At the r2SCAN+D3(BJ) level, PdPt$_{2}$TeS$_{4}$Se (P1) (remark: without LO-TO splitting) shows a top optical phonon of 332 cm⁻¹.

According to DFT-HSE06, Zr$_{4}$CN (Cmmm) (biaxial ε$_{∥}$ = +1%, (010) plane) (remark: without LO-TO splitting) has a top optical phonon of 608 cm⁻¹.

At the PET-OMat-S (machine-learned potential) level, MgZn4Se3Te2 (R3m) (+2% biaxial strain in the (0001) plane) (remark: without LO-TO splitting) shows a top optical phonon of 294 cm⁻¹.

At the DFT-PBEsol level, AgInSe$_{2}$O$_{8}$ (C2/m) (remark: without LO-TO splitting) shows a top optical phonon of 897 cm⁻¹.

At the DFT-PBEsol level, Cs$_{2}$HfCl$_{4}$Br$_{2}$ (C2/m) (biaxial ε$_{∥}$ = +1%, (100) plane) (remark: without LO-TO splitting) shows a top optical phonon of 303 cm⁻¹.

According to DFT-HSE06, Cd6SeS3Te2 (C2) (+2.4% shear strain between [100] and [010]) (remark: without LO-TO splitting) has a top optical phonon of 265 cm⁻¹.

According to PET-MAD-S 1.6 (machine-learned potential), CaZnGe (P4/nmm) (remark: without LO-TO splitting) has a top optical phonon of 208 cm⁻¹.

At the DFT-PBEsol level, CaAg$_{5}$Mg (I$\bar{4}$m2) (remark: without LO-TO splitting) shows a top optical phonon of 291 cm⁻¹.